DFT results

Formula & Functional & Remark & Result \\
\hline
F-43m AlAs(100) on F-43m BeTe(100), fit 2 & HSE06 & - & valence band offset Ev(AlAs) − Ev(BeTe) -0.68 eV \\
ScGa2 deposited on Si (110) & r²SCAN & - & interface energy 0.73 J/m2 \\
Fm-3m Ag(100) on Pm-3m NdCd(100) & r2SCAN+rVV10 & - & ideal work of separation 2.11 J/m2; d_min (film–substrate) 2.82 Å; work function difference (Ag minus NdCd) 1.40 eV \\
Ta2O5 (111) (C2/c)/Fe (110) (Im-3m) interface & r2SCAN+rVV10 & this method missed its lab check & out-of-plane ε∞ of the film 5.01 \\
PtSn2 on O-terminated diamond(111) & r²SCAN & - & interface energy -2.11 J/m2 \\
MoC (10-10) (P-6m2)/RbErO2 (0001) (R-3m) interface & r2SCAN+rVV10 & - & d_min (film–substrate) 3.35 Å; interfacial dipole 3.97 eV \\
GaN covered by amorphous Y0.7Ca0.3O1.35 & r²SCAN & a learned potential made the glass & dielectric film density 4.286 g/cm^3; insulator ε∞ 3.585 \\
CaF2 (110) (Fm-3m)/AlInP2 (100) (P-4m2) [zincblende (110)] heterointerface & r2SCAN+rVV10 with HSE06 band edges & - & valence band offset Ev(CaF2) − Ev(AlInP2) -5.37 eV; conduction band offset Ec(CaF2) − Ec(AlInP2) 1.93 eV \\
AlAs1−xPx (x = 0.125)/Ge heterojunction on Ge(110) & HSE06 + SOC & - & valence band offset Ev(AlAs0.875P0.125) − Ev(Ge) -1.310 eV; calculated Eg(AlAs0.875P0.125) 1.987 eV; calculated Eg(Ge) 0.716 eV \\
ZnS (110) (F-43m)/ZnTe (110) (F-43m) interface & r2SCAN+rVV10 & - & ideal work of separation 0.17 J/m2; d_min (film–substrate) 3.53 Å; interfacial dipole 0.03 eV \\
BaSe (100) (Fm-3m)/YOF (0001) (R-3m) interface & r2SCAN+rVV10 & - & ideal work of separation 0.36 J/m2; d_min (film–substrate) 2.77 Å; interfacial dipole -0.07 eV \\
Si1−xGex (x = 0.75)/Si1−xGex (x = 0.59375) heterojunction on Si0.40625Ge0.59375(001) & HSE06 + SOC & - & conduction band offset Ec(Si0.40625Ge0.59375) − Ec(Si0.25Ge0.75) -0.111 eV; valence band offset Ev(Si0.25Ge0.75) − Ev(Si0.40625Ge0.59375) 0.166 eV; calculated Eg(Si0.25Ge0.75) 0.893 eV; calculated Eg(Si0.40625Ge0.59375) 0.948 eV \\